First-principles data

| crystal | space group | method | result | expt. |
|---|---|---|---|---|
| tetragonal rubidium niobate | #99 | HSE06 | ρ 4.548 g cm⁻³; average nearest-neighbor distance 2.082 angstrom; lattice parameter along the a axis 3.802 angstrom; unit-cell parameter c 5.717 angstrom; average nearest-neighbor distance at the 8-coordinate Rb site 2.945 angstrom | - |
| orthorhombic tin telluride | #62 | r²SCAN | ρ 6.198 g cm⁻³; average nearest-neighbor distance 2.976 angstrom; lattice parameter along the a axis 8.999 angstrom; lattice constant b 4.429 angstrom; unit-cell parameter c 6.622 angstrom; smallest separation between any tin atom and another atom 2.976 angstrom | SnTe (Fm-3m): density 6.5 g/cm³ |
| NbHf2O6 | P42/mnm | r²SCAN | ρ 8.227 g cm⁻³; average nearest-neighbor distance 2.046 angstrom; lattice parameter along the a axis 4.809 angstrom; unit-cell parameter c 9.528 angstrom; average nearest-neighbor distance at the 6-coordinate Hf site 2.079 angstrom | - |
| cubic cesium lithium manganese chloride (Cs2LiMnCl6) | #225 | r²SCAN | ρ 3.462 g cm⁻³; average nearest-neighbor distance 2.670 angstrom; lattice parameter along the a axis 10.12 angstrom; average nearest-neighbor distance at the 6-coordinate Mn site 2.413 angstrom | - |
| rhombohedral Er2TeS | #166 | PBEsol | ρ 8.374 g cm⁻³; average nearest-neighbor distance 2.845 angstrom; lattice parameter along the a axis 4.074 angstrom; unit-cell parameter c 20.45 angstrom; average nearest-neighbor distance at the 3-coordinate Er site 2.781 angstrom | - |
| monoclinic Zn-Co compound Zn2Co | #12 | r²SCAN | ρ 8.592 g cm⁻³; average nearest-neighbor distance 2.458 angstrom; lattice parameter along the a axis 9.496 angstrom; lattice constant b 2.848 angstrom; unit-cell parameter c 2.841 angstrom; β angle of the conventional unit cell 107.4 ° | - |
| monoclinic tantalum zinc bromide (Ta2ZnBr6) | #12 | r2SCAN+D3(BJ) | ρ 6.907 g cm⁻³; average nearest-neighbor distance 2.580 angstrom; lattice parameter along the a axis 14.79 angstrom; lattice constant b 3.538 angstrom; unit-cell parameter c 8.914 angstrom; β angle of the conventional unit cell 110.9 ° | - |
| tetragonal carbon ditelluride | #136 | r2SCAN+D3(BJ) | ρ 4.069 g cm⁻³; average nearest-neighbor distance 1.900 angstrom; lattice parameter along the a axis 5.980 angstrom; unit-cell parameter c 6.099 angstrom; average distance from the Te site to the atoms in its nearest-neighbour shell 1.900 angstrom | - |
| BaPtO3 | P6322 | HSE06 | ρ 7.348 g cm⁻³; average nearest-neighbor distance 2.155 angstrom; lattice parameter along the a axis 5.966 angstrom; unit-cell parameter c 5.577 angstrom; average nearest-neighbor distance at the 6-coordinate Ba site 2.686 angstrom | - |
| TaSiCSn | Pmm2 | r²SCAN | ρ 8.140 g cm⁻³; average nearest-neighbor distance 2.261 angstrom; lattice parameter along the a axis 3.054 angstrom; lattice constant b 3.153 angstrom; unit-cell parameter c 14.40 angstrom; average nearest-neighbor distance at the 8-coordinate Ta site 2.921 angstrom | - |
| trigonal Pd-Au-Sn compound Pd2Au2Sn | #156 | r²SCAN | ρ 12.75 g cm⁻³; average nearest-neighbor distance 2.688 angstrom; lattice parameter along the a axis 4.463 angstrom; unit-cell parameter c 5.477 angstrom; average distance from the Pd site to the atoms in its nearest-neighbour shell 2.736 angstrom | - |
| cubic barium tin oxide (Ba6SnO8) | #225 | r²SCAN | ρ 5.681 g cm⁻³; average nearest-neighbor distance 2.445 angstrom; lattice parameter along the a axis 10.78 angstrom; average nearest-neighbor distance at the 6-coordinate Ba site 2.729 angstrom | - |